Computed values

Within rev-vdW-DF2, C2H6 adsorbed on Al-terminated D023-ZrAl3(110) is found to have a r(C–H) within the adsorbate of 1.10 angstrom and an adsorbate C–C bond length of 1.53 angstrom.

Within rev-vdW-DF2, CH4/NbSi2(10-12) (Si termination, CH3 precoverage 7.8 nm⁻²) (slab area 1.53 × 10⁻¹⁴ cm² per cell) (remark: the surface itself rearranges; may include a further rebuilding of the surface) is found to have a r(C–H) within the adsorbate of 1.10 angstrom.